Calculated properties

r²SCAN predicts that Fe1 V5 (P4/mmm) (using the Ta5Fe cell parameters) (remark: doubtful) has a magnetization M of 0.4 μB/atom.

r²SCAN gives Ba1 Co2 F6 (P-31m) (uniaxial strain ∥ [11-20]: +2.4%) a magnetization M of 0.7 μB/atom.

LDA predicts that Ti4WCu3 (P4/mmm) has a magnetization M of 0.2 μB/atom.

HSE gives Au2 Cu1 Ti1 (P4mm) a magnetization M of 0.3 μB/atom.

r²SCAN predicts that Co1 Ge1 Ir1 Mn1 (F-43m) (at 3 gigapascals) has a magnetization M of 1.3 μB/atom.

GGA-PBEsol gives hcp nickel (shear strain of +1.5% between the [1-100] and [11-20] directions) a magnetization M of 0.6 μB/atom. In the lab, unstrained Ni (Fm-3m) shows a saturation moment per atom of 0.616 μB (near 0 K).

GGA-PBEsol predicts that Co2AlSi (Fm-3m) (+1.6% biaxial strain in the (110) plane) has a magnetization M of 0.3 μB/atom.

GGA-PBEsol gives V2AgPd5 (I4/mmm) (remark: not the ground state) a magnetization M of 0.4 μB/atom.

r²SCAN gives Cu1 Rh2 Zn1 (I-4m2) (using the IrRh2Zn cell parameters) a magnetization M of 0.3 μB/atom.

SOGGA11 gives F6 Fe1 Mg1 (R-3) a magnetization M of 0.2 μB/atom.

BEEF-vdW gives Co5 Ni1 Ti1 (P4/mmm) (using the TiNiPt5 cell parameters) (remark: doubtful) a magnetization M of 1.2 μB/atom.

GGA-PBEsol gives PrScSi (I4/mmm) a magnetization M of 0.9 μB/atom.

PBEsol+SOC predicts that ordered MnGeS0.5Te1.5 (R3m) (remark: not the ground state) has a magnetization M of 1.2 μB/atom.

PBEsol+SOC predicts that Co1 Fe2 Ir6 (P-31m) has a magnetization M of 0.7 μB/atom.

r2SCAN+rVV10 gives Au1 C1 Cr1 Sc2 (P4/mmm) (at 4 gigapascals) a magnetization M of 0.5 μB/atom.

HSE gives Fe1 Mn1 Ni4 Pt2 (C222) a magnetization M of 1.4 μB/atom.